DFT results

At the r2SCAN+rVV10 level, the reaction Al* + 3 F* + SiI4(g) → Al vacancy + AlF2I(g) + SiFI3(g) at a top Al atom (originally bonded to 3 F and 3 O) on α-Al2O3(0001) slab with a fluorinated surface holding 10.2 F per nm² (in a rebuilt form of the surface, 1.37 nm² cell) (remark: this method missed its lab check on which materials etch; the starting site has a lower form; the surface has many rebuilt forms, and lower ones may exist) shows a total reaction energy per atom removed of 4.48 eV.

According to DFT-r2SCAN, NiSi2P3 (Imm2) (r2SCAN structure, axes a < c < b) has an average carrier speed at the Fermi level of 4.88 ×10⁵ m/s.

According to r2SCAN-D4//ωB97X-D3(BJ), the gas-phase dissociative electron attachment e⁻ + AlCp → Al + Cp⁻ (remark: not checked against measurements) has a minimum energy thermochemically required for the reaction at 0 K of 2.21 eV.

At the ωB97X-D3(BJ) level, gaseous SiF3(StBu)⁺ (doublet, cation of: (tert-butanethiolato)trifluorosilane) shows a ZPE correction of 3.641 eV.

According to r2SCAN-D4//ωB97X-D3(BJ), the gas-phase dissociative ionization e⁻ + iPrCp → C8H10 (SMILES CC(C)C1=CC=C[C]1) + H⁺ + 2 e⁻ (parent molecule: isopropylcyclopentadienyl radical) (remark: not checked against measurements) has a minimum energy thermochemically required for the reaction at 0 K of 18.28 eV.

According to transition-state theory on ωB97M-V//r2SCAN+rVV10, Si2Cl6 adsorbed on amorphous SiO2 with a methylated surface, used as a model of SiOCH, having 2.8 Si-CH3 and 1.4 OH per square nanometer (1.45 nm² cell, gas at 10 Pa) (remark: not checked against measurements; one patch of a glass that a learned potential made; the slab may have a lower form) has a log10 of the equilibrium site occupancy (fraction of sites) by the intact molecule at 250 °C, neglecting reactions of -8.0.

At the optB88-vdW//PBE0-D3(BJ) level, the gas-phase reaction CH3OH → HCHO + H2 (remark: the same calculation in ωB97M-V missed its lab check on main-group barriers) shows an Eyring activation enthalpy at 298 K (single step) of 342.3 kJ mol⁻¹.

According to HSE06 on r2SCAN geometries, an In atom (bonded to 6 O; 2.75 Å from the defect) at interstitial H (charge +1; as a hydroxyl; nearest metals In at 2.5 Å, In at 2.6 Å, Ga at 2.6 Å, In at 2.6 Å and In at 2.7 Å) in amorphous In-Ga oxide (In:Ga = 2:1) (remark: such values missed their lab check, which had only other elements; a learned potential made the glass) has a C_Q(¹¹⁵In) of -57 MHz.

At the CCSD(T)//ωB97X-D3(BJ) level, the gas-phase dissociative electron attachment e⁻ + BMe(NEtMe) → B(NEtMe) + CH3⁻ (remark: not checked against measurements) shows a minimum energy thermochemically required for the reaction at 0 K of 2.76 eV.

According to ωB97M-V/SMD//B3LYP-D4, silicon–carbon bond scission by the HF2⁻ ion in water for SiC or SiCO modeled as the cluster SiF3-CH2SiH3 (3 further explicit waters, etchant at 1 mol/L, associative path) (remark: this method missed its lab check; the change with temperature is unreliable) has a Δ‡G at 80 °C (greatest increase from the reactants or any preceding local minimum) of 113.4 kJ mol⁻¹ and a log10 of the reaction rate per bond in 1/s from the Eyring equation at 80 °C with 1 M etchant of -3.9.

According to DFT-HSE06, the (Fe_i + Ge_Si) complex in silicon-I (charge +1, spin 3/2, about Cs symmetry, nucleus: Si with 4 Si at 2.36 to 2.43 Å and 1 Fe at 2.68 Å, 2.68 Å from the atom with the most spin) (remark: the isotropic part lacks core polarization) has a Fermi-contact hyperfine coupling a for silicon-29 of -5.71 MHz and a ²⁹Si anisotropic HFCC A_aniso (A∥ = A_iso + 2A_aniso) of -1.27 MHz.

At the ωB97M-V/SMD//B3LYP-D4 level, the H3PO4-aided aqueous reaction of water with the SiO2 model cluster Si(OSiH3)(OH)F-OSiH3 that breaks the Si–O bond (3 further explicit waters, etchant at 1 mol/L, associative path) (remark: this method missed its lab check) shows an Eel(reactant complex) − Eel(separated reactants) of -51.4 kJ mol⁻¹, an electronic energy of the Si–O bond-forming first transition state with respect to the separated reactants of -11.3 kJ mol⁻¹, an electronic energy of intermediate 1 (adduct) referenced to the infinitely separated reactants of -33.8 kJ mol⁻¹, an electronic energy of the hydrogen-transfer transition state (TS2) referenced to the infinitely separated reactants of -9.7 kJ mol⁻¹, an electronic energy of the adduct intermediate IM2 with respect to the separated reactants of -20.1 kJ mol⁻¹ and a ΔE(TS3, H transfer) relative to isolated reactants of -11.5 kJ mol⁻¹.

According to DFT-r2SCAN, a vanadium-on-Al substitution in Al7BN8 (#8) (an ordered alloy, on the 4b site with 4 N neighbours at a mean 1.90 Å) has a m_loc(V), q = 0, PAW-sphere projection of 1.78 Bohr magnetons, a m_loc(V), q = -1, PAW-sphere projection of 2.14 Bohr magnetons and a m_loc(V), q = -2, PAW-sphere projection of 1.86 Bohr magnetons.

According to LAK on r2SCAN geometries, a Zn atom (neighbours O at 1.96, 1.98, 2.02 and 2.03 Å; nearest metal Zn at 2.67 Å; 3.21 Å from the defect) at interstitial H (charge +1; as a hydroxyl; nearest metals Zn at 2.5 Å, Zn at 2.5 Å, Zn at 2.6 Å, Zn at 2.6 Å and Zn at 2.6 Å) in In-Zn-O in the amorphous phase (In:Zn at. ratio 1:3) (remark: such values missed their lab check; a learned potential made the glass; includes a lasting rearrangement of the glass) has a ⁶⁷Zn quadrupole coupling constant (C_Q) of -10.3 MHz and an EFG asymmetry parameter η of 0.68.

At the harmonic transition-state theory on RPBE//rev-vdW-DF2 level, the reaction Ta(N(CH3)2)3(NH)* + H* → Ta(N(CH3)2)2(NH)* + HN(CH3)2* on N-terminated ε-TaN(10-11) (remark: the saddle is only one stage's, and another may be higher; a much lower path may exist; DFT didn't follow the whole path) shows a log10 of the forward rate constant in site⁻¹ s⁻¹ at 200 °C and unit coverages of -8.5, a log10 of the forward rate constant in site⁻¹ s⁻¹ at 300 °C and unit coverages of -4.8, a log10 of the forward rate constant in site⁻¹ s⁻¹ at 400 °C and unit coverages of -2.1 and a log10(k_rev/s⁻¹) at 300 °C, per site at unit coverages of -8.0.

According to r2SCAN+rVV10 on rescaled rev-vdW-DF2 geometries, one Mg atom filling a single Ti vacancy 4.0 Å beneath the Al-terminated (110) facet of Al3Ti (remark: the same calculation in rev-vdW-DF2 missed its lab check on pure metals) has a substitutional formation energy E_form (Mg supplied by solid magnesium, Ti removed to solid titanium) of 1.66 eV.

At the DFT-PBEsol level, sphalerite-structure ZnO:(Li,Sc) with 25 at.% Li and 25 at.% Sc relative to all cations (stress-free, one quasi-random Zn24Li12Sc12O48 cell) (remark: not checked against measurements) shows an energy above the wurtzite phase of 54.0 meV per formula unit.

At the r2SCAN+rVV10 on r2SCAN geometries level, cleavage along a (10-10) plane decorated with H interstitials in aluminum nitride (#186) (wurtzite structure, 1.62 H per nm² or 1 per 4 primitive cells of the plane, neutral cell, cut between atomic planes 1.79 Å apart, with Al and N outermost on both sides) (remark: not checked against measurements; may depend on the slab's thickness) shows a change in relaxed work of separation per H atom (bulk-to-surface segregation energy, negative if embrittling) of -3.11 eV, a relaxed (W_sep − W_sep,pure)/W_sep,pure of -15.4 % and a relaxed W_sep (total for the two surfaces) of 4.43 J/m^2.

According to r2SCAN with semicore states, an O atom (bonded to 1 Ga and 3 Zn at 1.87 to 2.14 Å) in amorphous In-Ga-Zn-O (In:Ga:Zn = 5:1:6) (defect-free, quenched sample 3) (remark: such values missed their lab check; a learned potential made the glass; the sign means little, as η is near 1) has a ¹⁷O NMR quadrupolar coupling parameter C_Q of 4.50 MHz.

According to DFT-HSE06, an O vacancy in a stack of amorphous HfO2 sandwiched between TaN(001) electrodes (5.7 Å from the electrode's outer plane at interface 1, in the amorphous HfO2, at a site bonded to 4 Hf, 8.0×10¹³ per cm²) (remark: one site in one model; not checked against measurements) has a defect formation energy for electrons exchanged with the electrode Fermi level, with respect to O2 molecules of 5.92 eV, an energy change on transferring O from this site to an interstitial site within the gate metal (negative if favorable) of 5.39 eV, an energy change on transferring O from this site to a pre-existing N vacancy in the gate metal (negative if favorable) of 4.39 eV and a segregation energy of this site's O to the nearer interface (negative = segregation favored) of 0.88 eV.

At the DFT-r2SCAN level, Lu_Hf in polar orthorhombic hafnium oxide (#29) (net spin 2 μB at charge +1 and 1 μB at charge 0) (remark: the same atoms are lower as another defect; one charge would lose its carrier to a band; such values missed their lab check) shows an effective harmonic phonon energy of the q = +1 potential energy curve in the +1/0 configuration coordinate diagram of 19 meV, a reorganization energy in charge state 0, from the optimized geometry of charge state +1 of 0.66 eV, a S (q = 0, from the q = +1 geometry) of 17, an effective harmonic phonon energy of the q = 0 potential energy curve in the +1/0 configuration coordinate diagram of 27 meV and a PL FWHM (0 K, electron capture, initial charge +1) of 0.41 eV.

According to transition-state theory on rev-vdW-DF2//r2SCAN+rVV10, the reaction [C2H3O2]* + Hf(NMe2)4 → NMe2* + [C2H3O2]Hf(NMe2)3* (Hf(NMe2)4 = tetrakis(dimethylamido)hafnium) at a full inhibitor layer of acetic acid (bound by AcOH + OH* → C2H3O2* + H2O; 4.1 per nm²) on Mo native oxide, modeled as a-MoO3 with 4.1 OH/nm² (1.46 nm² cell, gas at 10 Pa) (remark: not checked against measurements; a lower path may exist; a structure isn't fully relaxed; from a constrained structure, not a true saddle; includes a rearrangement of the surface; one patch of a glass that a learned potential made; the product can fall back, so it assumes a further step that takes 1 s; the reference layer relaxed to a lower form; with estimated vibrations) has a base-10 logarithm of the per-site net rate in s⁻¹ at 150 °C, assuming no competing reactions of -7.3, a base-10 logarithm of the per-site net rate in s⁻¹ at 250 °C, assuming no competing reactions of -9.1 and a base-10 logarithm of the per-site net rate in s⁻¹ at 350 °C, assuming no competing reactions of -10.3.

At the transition-state theory on RPBE with r2SCAN+rVV10's prefactor level, an isolated iridium adatom on the (111) surface of copper subjected to 3% tensile biaxial strain (remark: not checked against measurements; functionals disagree on its spin) shows a Γ_hop per path in the easiest direction at 25 °C of 7.5e+10 s⁻¹.

At the LAK on r2SCAN geometries level, an O atom (bonded to 3 Ga; 3.29 Å from the defect) (the lower in coupling of 2 such) at interstitial H (charge -1; as a hydroxyl; nearest metals Ga at 2.2 Å, Ga at 2.7 Å, Ga at 3.0 Å, Ga at 3.2 Å and Ga at 3.3 Å) in amorphous form of Ga2O3 (remark: such values missed their lab check; a learned potential made the glass; metals trap two of the electrons, and in HSE06 such forms are almost never as stable as charge +1; includes a lasting rearrangement of the glass) shows a ¹⁷O NMR quadrupolar coupling parameter C_Q of 5.59 MHz.